DFT results

compound  symmetry  functional  remark  enthalpy of mixing ΔH_mix from the I4mm end members Cs2PbClBr5 and Cs2PbClI5 [meV atom⁻¹]
Cs2PbClI3Br2  Fmm2, no. 42  PBEsol  doubtful: the cell and its end members may not have kept one structure  3.103